Simulation summary

C6Ta5Zr (P-3m1) by PBEsol → mass per unit volume 13.17 g/cm^3, avg. NN distance r_NN 2.228 Å, lattice constant a 3.166 Å, c lattice constant 15.52 Å, ⟨d_NN⟩ (Zr site, 6-fold coordination) 2.305 Å
MoReS4 (P-6m2) by PBE+D3(BJ) → mass per unit volume 6.698 g/cm^3, avg. NN distance r_NN 2.398 Å, lattice constant a 3.138 Å, c lattice constant 11.93 Å, ⟨d_NN⟩ (Mo site, 6-fold coordination) 2.399 Å
Ni4SiGe (P-6m2) by PBEsol → mass per unit volume 8.414 g/cm^3, avg. NN distance r_NN 2.324 Å, lattice constant a 3.922 Å, c lattice constant 4.969 Å, first-shell ⟨d⟩ at the Ni site 2.529 Å
Hf2S2SeTe (P3m1) by r2SCAN+D3(BJ) → mass per unit volume 7.005 g/cm^3, avg. NN distance r_NN 2.629 Å, lattice constant a 3.632 Å, c lattice constant 13.02 Å, ⟨d_NN⟩ (Hf site, 6-fold coordination) 2.671 Å